Task: estimate the PBEsol result for ScInN2 (No. 156).
Answer: zero-frequency electronic refractive index (directional average) 2.629

Q: What does PBEsol give for MgSiS3 (No. 148)?
A: The zero-frequency electronic refractive index (directional average) is 2.720.